Calculated properties

YZrN₂ (Fd3̄m, #227) by DFT-r2SCAN -> net magnetic moment 0.00 μB per atom